With DFT (r2SCAN), we obtain for P at the Σ11 (332)[1-10] symmetric tilt grain boundary in fcc Cu (most stable interstitial site, one solute atom per 1.20 nm²) (remark: this method missed its lab check) an E$_{seg}$ relative to a substitutional site in bulk Cu (negative if bound) of -0.49 eV.